With r2SCAN+rVV10, we obtain for NaTl2InI4 in P2/m a size of the In NMR quadrupolar coupling C_Q of 12.4 MHz and a highest pure quadrupole resonance frequency of indium of 1.94 MHz.